Simulation summary

compound  symmetry  method  result
FeCo2Ni2(511)  Cmmm  RPBE  DFT-RPBE adsorption energy Ead of molecularly adsorbed H2 -0.06 eV
HfNi5Pt5ZnAl8  I-4  r2SCAN meta-GGA  formation enthalpy -0.80 eV per atom
CaScInTeSe6  C2  r2SCAN meta-GGA  density 4.74 g/cc; decomposition energy (negative if stable) 47 meV per atom; cohesive energy of the solid 3.68 eV per atom
AlNb2N3  P6_3/mmc  r2SCAN meta-GGA  formation enthalpy -1.38 eV per atom